Simulation summary

* non-crystalline HfBaAlO$_{x}$N$_{y}$ (Hf:Ba:Al = 68:19:13, O:N = 69:31): r2SCAN+rVV10 (remark: a learned potential made the glass) specific heat capacity in the harmonic approximation at 100 K 0.127 J g⁻¹ K⁻¹, specific heat capacity in the harmonic approximation at 150 K 0.179 J g⁻¹ K⁻¹, specific heat capacity in the harmonic approximation at 200 K 0.220 J g⁻¹ K⁻¹, specific heat capacity in the harmonic approximation at 250 K 0.251 J g⁻¹ K⁻¹, specific heat capacity in the harmonic approximation at 300 K 0.274 J g⁻¹ K⁻¹, specific heat capacity in the harmonic approximation at 400 K 0.304 J g⁻¹ K⁻¹
* amorphous As22Ga20Se36S22: r2SCAN+rVV10 (remark: a learned potential made the glass) specific heat capacity in the harmonic approximation at 500 K 0.368 J g⁻¹ K⁻¹, specific heat capacity in the harmonic approximation at 600 K 0.371 J g⁻¹ K⁻¹
* non-crystalline Zn$_{0.31}$Mg$_{0.3}$In$_{0.29}$Ga$_{0.1}$O$_{1.195}$: r2SCAN+rVV10 (remark: a learned potential made the glass) specific heat capacity in the harmonic approximation at 100 K 0.206 J g⁻¹ K⁻¹, specific heat capacity in the harmonic approximation at 150 K 0.310 J g⁻¹ K⁻¹, specific heat capacity in the harmonic approximation at 200 K 0.391 J g⁻¹ K⁻¹, specific heat capacity in the harmonic approximation at 250 K 0.450 J g⁻¹ K⁻¹, specific heat capacity in the harmonic approximation at 300 K 0.491 J g⁻¹ K⁻¹, specific heat capacity in the harmonic approximation at 400 K 0.543 J g⁻¹ K⁻¹
* amorphous Fe72Co15B13: r²SCAN (remark: a learned potential made the glass) specific heat capacity in the harmonic approximation at 100 K 0.234 J g⁻¹ K⁻¹, specific heat capacity in the harmonic approximation at 150 K 0.329 J g⁻¹ K⁻¹, specific heat capacity in the harmonic approximation at 200 K 0.382 J g⁻¹ K⁻¹, specific heat capacity in the harmonic approximation at 250 K 0.415 J g⁻¹ K⁻¹, specific heat capacity in the harmonic approximation at 300 K 0.435 J g⁻¹ K⁻¹, specific heat capacity in the harmonic approximation at 400 K 0.459 J g⁻¹ K⁻¹
* non-crystalline Pb$_{0.46}$Bi$_{0.39}$W$_{0.15}$O$_{1.495}$: r2SCAN+rVV10 (remark: a learned potential made the glass) specific heat capacity in the harmonic approximation at 100 K 0.133 J g⁻¹ K⁻¹, specific heat capacity in the harmonic approximation at 150 K 0.170 J g⁻¹ K⁻¹, specific heat capacity in the harmonic approximation at 200 K 0.196 J g⁻¹ K⁻¹, specific heat capacity in the harmonic approximation at 250 K 0.214 J g⁻¹ K⁻¹, specific heat capacity in the harmonic approximation at 300 K 0.227 J g⁻¹ K⁻¹, specific heat capacity in the harmonic approximation at 400 K 0.243 J g⁻¹ K⁻¹
* a-Cu$_{0.31}$Zr$_{0.27}$Zn$_{0.26}$Si$_{0.16}$: r²SCAN (remark: a learned potential made the glass; some cells are partly ordered) specific heat capacity in the harmonic approximation at 100 K 0.236 J g⁻¹ K⁻¹, specific heat capacity in the harmonic approximation at 150 K 0.297 J g⁻¹ K⁻¹, specific heat capacity in the harmonic approximation at 200 K 0.327 J g⁻¹ K⁻¹, specific heat capacity in the harmonic approximation at 250 K 0.344 J g⁻¹ K⁻¹, specific heat capacity in the harmonic approximation at 300 K 0.354 J g⁻¹ K⁻¹, specific heat capacity in the harmonic approximation at 400 K 0.364 J g⁻¹ K⁻¹
* non-crystalline Ti$_{0.63}$Nb$_{0.24}$La$_{0.13}$O$_{2.055}$: r2SCAN+rVV10 (remark: a learned potential made the glass) specific heat capacity in the harmonic approximation at 500 K 0.652 J g⁻¹ K⁻¹, specific heat capacity in the harmonic approximation at 600 K 0.675 J g⁻¹ K⁻¹
* non-crystalline Ge$_{0.3}$Ga$_{0.25}$Sn$_{0.25}$W$_{0.2}$O$_{2.075}$: r2SCAN+rVV10 (remark: a learned potential made the glass) specific heat capacity in the harmonic approximation at 500 K 0.480 J g⁻¹ K⁻¹, specific heat capacity in the harmonic approximation at 600 K 0.499 J g⁻¹ K⁻¹
* non-crystalline Y$_{0.37}$Hf$_{0.33}$Zr$_{0.3}$O$_{1.815}$: r2SCAN+rVV10 (remark: a learned potential made the glass) specific heat capacity in the harmonic approximation at 500 K 0.428 J g⁻¹ K⁻¹, specific heat capacity in the harmonic approximation at 600 K 0.441 J g⁻¹ K⁻¹
* non-crystalline SiBO$_{x}$N$_{y}$ (Si:B = 78:22, O:N = 84:16): r2SCAN+rVV10 (remark: a learned potential made the glass) specific heat capacity in the harmonic approximation at 500 K 1.01 J g⁻¹ K⁻¹, specific heat capacity in the harmonic approximation at 600 K 1.08 J g⁻¹ K⁻¹
* non-crystalline Si$_{0.81}$Ca$_{0.19}$O$_{1.81}$: r2SCAN+rVV10 (remark: a learned potential made the glass; the cells have voids) specific heat capacity in the harmonic approximation at 500 K 0.944 J g⁻¹ K⁻¹, specific heat capacity in the harmonic approximation at 600 K 1.00 J g⁻¹ K⁻¹
* amorphous Ge28Sb9Te63: r2SCAN+rVV10 (remark: a learned potential made the glass) specific heat capacity in the harmonic approximation at 500 K 0.221 J g⁻¹ K⁻¹, specific heat capacity in the harmonic approximation at 600 K 0.222 J g⁻¹ K⁻¹
* amorphous Si60Sr24Ca16 oxide: r2SCAN+rVV10 (remark: a learned potential made the glass) specific heat capacity in the harmonic approximation at 100 K 0.265 J g⁻¹ K⁻¹, specific heat capacity in the harmonic approximation at 150 K 0.388 J g⁻¹ K⁻¹, specific heat capacity in the harmonic approximation at 200 K 0.484 J g⁻¹ K⁻¹, specific heat capacity in the harmonic approximation at 250 K 0.560 J g⁻¹ K⁻¹, specific heat capacity in the harmonic approximation at 300 K 0.621 J g⁻¹ K⁻¹, specific heat capacity in the harmonic approximation at 400 K 0.711 J g⁻¹ K⁻¹
* non-crystalline Si-H-N-C (29 at.% H, 18 at.% N and 6 at.% C, balance Si, 2.487 g/cm3): r2SCAN+rVV10 (remark: a learned potential made the glass) specific heat capacity in the harmonic approximation at 500 K 1.07 J g⁻¹ K⁻¹, specific heat capacity in the harmonic approximation at 600 K 1.15 J g⁻¹ K⁻¹
* amorphous Si65Ca19B16 oxynitride with 38% N: r2SCAN+rVV10 (remark: a learned potential made the glass) specific heat capacity in the harmonic approximation at 100 K 0.249 J g⁻¹ K⁻¹, specific heat capacity in the harmonic approximation at 150 K 0.401 J g⁻¹ K⁻¹, specific heat capacity in the harmonic approximation at 200 K 0.531 J g⁻¹ K⁻¹, specific heat capacity in the harmonic approximation at 250 K 0.640 J g⁻¹ K⁻¹, specific heat capacity in the harmonic approximation at 300 K 0.732 J g⁻¹ K⁻¹, specific heat capacity in the harmonic approximation at 400 K 0.871 J g⁻¹ K⁻¹
* non-crystalline In–Ga–Zn–O (16.7 at.% In, 16.7 at.% Ga, 8.3 at.% Zn and 58.3 at.% O): r2SCAN+rVV10 (remark: a learned potential made the glass) specific heat capacity in the harmonic approximation at 500 K 0.494 J g⁻¹ K⁻¹, specific heat capacity in the harmonic approximation at 600 K 0.509 J g⁻¹ K⁻¹
* non-crystalline Al$_{0.75}$Ti$_{0.25}$O$_{1.625}$: r2SCAN+rVV10 (remark: a learned potential made the glass) specific heat capacity in the harmonic approximation at 100 K 0.217 J g⁻¹ K⁻¹, specific heat capacity in the harmonic approximation at 150 K 0.386 J g⁻¹ K⁻¹, specific heat capacity in the harmonic approximation at 200 K 0.534 J g⁻¹ K⁻¹, specific heat capacity in the harmonic approximation at 250 K 0.653 J g⁻¹ K⁻¹, specific heat capacity in the harmonic approximation at 300 K 0.747 J g⁻¹ K⁻¹, specific heat capacity in the harmonic approximation at 400 K 0.873 J g⁻¹ K⁻¹
* non-crystalline Ga$_{0.08}$Ge$_{0.25}$Te$_{0.67}$: r2SCAN+rVV10 (remark: a learned potential made the glass) specific heat capacity in the harmonic approximation at 100 K 0.180 J g⁻¹ K⁻¹, specific heat capacity in the harmonic approximation at 150 K 0.203 J g⁻¹ K⁻¹, specific heat capacity in the harmonic approximation at 200 K 0.213 J g⁻¹ K⁻¹, specific heat capacity in the harmonic approximation at 250 K 0.218 J g⁻¹ K⁻¹, specific heat capacity in the harmonic approximation at 300 K 0.221 J g⁻¹ K⁻¹, specific heat capacity in the harmonic approximation at 400 K 0.224 J g⁻¹ K⁻¹
* amorphous Zr62Ba38 oxide: r2SCAN+rVV10 (remark: a learned potential made the glass) specific heat capacity in the harmonic approximation at 100 K 0.184 J g⁻¹ K⁻¹, specific heat capacity in the harmonic approximation at 150 K 0.262 J g⁻¹ K⁻¹, specific heat capacity in the harmonic approximation at 200 K 0.320 J g⁻¹ K⁻¹, specific heat capacity in the harmonic approximation at 250 K 0.361 J g⁻¹ K⁻¹, specific heat capacity in the harmonic approximation at 300 K 0.389 J g⁻¹ K⁻¹, specific heat capacity in the harmonic approximation at 400 K 0.425 J g⁻¹ K⁻¹
* non-crystalline Al$_{0.7}$Zr$_{0.24}$Si$_{0.06}$O$_{1.65}$: r2SCAN+rVV10 (remark: a learned potential made the glass) specific heat capacity in the harmonic approximation at 100 K 0.202 J g⁻¹ K⁻¹, specific heat capacity in the harmonic approximation at 150 K 0.343 J g⁻¹ K⁻¹, specific heat capacity in the harmonic approximation at 200 K 0.465 J g⁻¹ K⁻¹, specific heat capacity in the harmonic approximation at 250 K 0.564 J g⁻¹ K⁻¹, specific heat capacity in the harmonic approximation at 300 K 0.641 J g⁻¹ K⁻¹, specific heat capacity in the harmonic approximation at 400 K 0.745 J g⁻¹ K⁻¹
* non-crystalline silicon-carbon (60 at.% Si and 40 at.% C, 2.266 g/cm3): r2SCAN+rVV10 (remark: a learned potential made the glass) specific heat capacity in the harmonic approximation at 500 K 0.971 J g⁻¹ K⁻¹, specific heat capacity in the harmonic approximation at 600 K 1.02 J g⁻¹ K⁻¹
* non-crystalline Ga$_{0.24}$Sb$_{0.09}$Se$_{0.67}$: r2SCAN+rVV10 (remark: a learned potential made the glass) specific heat capacity in the harmonic approximation at 100 K 0.217 J g⁻¹ K⁻¹, specific heat capacity in the harmonic approximation at 150 K 0.258 J g⁻¹ K⁻¹, specific heat capacity in the harmonic approximation at 200 K 0.278 J g⁻¹ K⁻¹, specific heat capacity in the harmonic approximation at 250 K 0.289 J g⁻¹ K⁻¹, specific heat capacity in the harmonic approximation at 300 K 0.295 J g⁻¹ K⁻¹, specific heat capacity in the harmonic approximation at 400 K 0.301 J g⁻¹ K⁻¹
* an amorphous solid of 25.8% H, 43.4% N, 30.8% Si by atoms, at 2.3 g/cm³: r2SCAN+rVV10 (remark: a learned potential made the glass) specific heat capacity in the harmonic approximation at 100 K 0.215 J g⁻¹ K⁻¹, specific heat capacity in the harmonic approximation at 150 K 0.389 J g⁻¹ K⁻¹, specific heat capacity in the harmonic approximation at 200 K 0.553 J g⁻¹ K⁻¹, specific heat capacity in the harmonic approximation at 250 K 0.701 J g⁻¹ K⁻¹, specific heat capacity in the harmonic approximation at 300 K 0.828 J g⁻¹ K⁻¹, specific heat capacity in the harmonic approximation at 400 K 1.02 J g⁻¹ K⁻¹
* non-crystalline Al$_{0.68}$Y$_{0.32}$O$_{1.5}$: r2SCAN+rVV10 (remark: a learned potential made the glass) specific heat capacity in the harmonic approximation at 100 K 0.209 J g⁻¹ K⁻¹, specific heat capacity in the harmonic approximation at 150 K 0.342 J g⁻¹ K⁻¹, specific heat capacity in the harmonic approximation at 200 K 0.453 J g⁻¹ K⁻¹, specific heat capacity in the harmonic approximation at 250 K 0.541 J g⁻¹ K⁻¹, specific heat capacity in the harmonic approximation at 300 K 0.609 J g⁻¹ K⁻¹, specific heat capacity in the harmonic approximation at 400 K 0.701 J g⁻¹ K⁻¹
* non-crystalline La$_{0.49}$Si$_{0.23}$Zr$_{0.16}$Sc$_{0.12}$O$_{1.695}$: r2SCAN+rVV10 (remark: a learned potential made the glass) specific heat capacity in the harmonic approximation at 100 K 0.189 J g⁻¹ K⁻¹, specific heat capacity in the harmonic approximation at 150 K 0.275 J g⁻¹ K⁻¹, specific heat capacity in the harmonic approximation at 200 K 0.339 J g⁻¹ K⁻¹, specific heat capacity in the harmonic approximation at 250 K 0.385 J g⁻¹ K⁻¹, specific heat capacity in the harmonic approximation at 300 K 0.419 J g⁻¹ K⁻¹, specific heat capacity in the harmonic approximation at 400 K 0.464 J g⁻¹ K⁻¹
* non-crystalline Ta$_{0.52}$Ti$_{0.21}$Nb$_{0.07}$Te$_{0.2}$O$_{2.295}$: r2SCAN+rVV10 (remark: a learned potential made the glass) specific heat capacity in the harmonic approximation at 100 K 0.152 J g⁻¹ K⁻¹, specific heat capacity in the harmonic approximation at 150 K 0.224 J g⁻¹ K⁻¹, specific heat capacity in the harmonic approximation at 200 K 0.279 J g⁻¹ K⁻¹, specific heat capacity in the harmonic approximation at 250 K 0.322 J g⁻¹ K⁻¹, specific heat capacity in the harmonic approximation at 300 K 0.353 J g⁻¹ K⁻¹, specific heat capacity in the harmonic approximation at 400 K 0.395 J g⁻¹ K⁻¹
* non-crystalline Ge$_{0.32}$Te$_{0.33}$Se$_{0.35}$: r2SCAN+rVV10 (remark: a learned potential made the glass) specific heat capacity in the harmonic approximation at 100 K 0.195 J g⁻¹ K⁻¹, specific heat capacity in the harmonic approximation at 150 K 0.227 J g⁻¹ K⁻¹, specific heat capacity in the harmonic approximation at 200 K 0.243 J g⁻¹ K⁻¹, specific heat capacity in the harmonic approximation at 250 K 0.251 J g⁻¹ K⁻¹, specific heat capacity in the harmonic approximation at 300 K 0.256 J g⁻¹ K⁻¹, specific heat capacity in the harmonic approximation at 400 K 0.261 J g⁻¹ K⁻¹
* non-crystalline Ge$_{0.05}$Se$_{0.24}$S$_{0.71}$: r2SCAN+rVV10 (remark: a learned potential made the glass) specific heat capacity in the harmonic approximation at 100 K 0.309 J g⁻¹ K⁻¹, specific heat capacity in the harmonic approximation at 150 K 0.389 J g⁻¹ K⁻¹, specific heat capacity in the harmonic approximation at 200 K 0.439 J g⁻¹ K⁻¹, specific heat capacity in the harmonic approximation at 250 K 0.471 J g⁻¹ K⁻¹, specific heat capacity in the harmonic approximation at 300 K 0.492 J g⁻¹ K⁻¹, specific heat capacity in the harmonic approximation at 400 K 0.515 J g⁻¹ K⁻¹
* non-crystalline SiBCaO$_{x}$N$_{y}$ (Si:B:Ca = 62:28:10, O:N = 42:58): r2SCAN+rVV10 (remark: a learned potential made the glass) specific heat capacity in the harmonic approximation at 500 K 1.00 J g⁻¹ K⁻¹, specific heat capacity in the harmonic approximation at 600 K 1.08 J g⁻¹ K⁻¹
* non-crystalline Si$_{0.55}$Ca$_{0.37}$Ti$_{0.08}$O$_{1.63}$: r2SCAN+rVV10 (remark: a learned potential made the glass) specific heat capacity in the harmonic approximation at 100 K 0.286 J g⁻¹ K⁻¹, specific heat capacity in the harmonic approximation at 150 K 0.438 J g⁻¹ K⁻¹, specific heat capacity in the harmonic approximation at 200 K 0.557 J g⁻¹ K⁻¹, specific heat capacity in the harmonic approximation at 250 K 0.651 J g⁻¹ K⁻¹, specific heat capacity in the harmonic approximation at 300 K 0.726 J g⁻¹ K⁻¹, specific heat capacity in the harmonic approximation at 400 K 0.834 J g⁻¹ K⁻¹
* a-Ta$_{0.65}$Ir$_{0.21}$Si$_{0.14}$: r²SCAN (remark: a learned potential made the glass) specific heat capacity in the harmonic approximation at 100 K 0.106 J g⁻¹ K⁻¹, specific heat capacity in the harmonic approximation at 150 K 0.126 J g⁻¹ K⁻¹, specific heat capacity in the harmonic approximation at 200 K 0.136 J g⁻¹ K⁻¹, specific heat capacity in the harmonic approximation at 250 K 0.142 J g⁻¹ K⁻¹, specific heat capacity in the harmonic approximation at 300 K 0.145 J g⁻¹ K⁻¹, specific heat capacity in the harmonic approximation at 400 K 0.149 J g⁻¹ K⁻¹
* non-crystalline Si$_{0.66}$Zr$_{0.23}$Zn$_{0.11}$O$_{1.89}$: r2SCAN+rVV10 (remark: a learned potential made the glass) specific heat capacity in the harmonic approximation at 500 K 0.765 J g⁻¹ K⁻¹, specific heat capacity in the harmonic approximation at 600 K 0.808 J g⁻¹ K⁻¹